First-principles data

* Au3VTe4 (#215), lattice fixed to that of Ag3VTe4: DFT (PBEsol) lowest zone-center optical phonon frequency (negative if imaginary) 35.88 cm^-1